According to rev-vdW-DF2, Cd5Te3Se2 (R3m) (anion: Se) has an energy of hydrolysis to H2Se of 0.51 eV per H₂O.